Fe₄Pt₅Ga in P4/mmm, No. 123 | r2SCAN | average Bader volume of Fe 10.2 Å3 | average Bader volume of Pt 17.9 Å3 | average Bader volume of Ga 10.3 Å3